DFT results

Ta(HF)(NH)* decomposition to Ta(NH)* and HF* over the N-terminated (10-11) facet of epsilon-TaN was studied in rev-vdW-DF2 (remark: freeing the products takes more than this barrier; a reactant or product has no intact minimum; further bonds break past the saddle), where its TS Ta···F distance (bond cleavage) equals 4.63 Å, its modulus of the imaginary harmonic frequency of the transition structure on a rigid slab equals 25 cm^-1, its net Bader charge on the adsorbate in the activated complex equals -0.32 e and its zero-point energy contribution to the forward activation barrier equals 0.01 eV.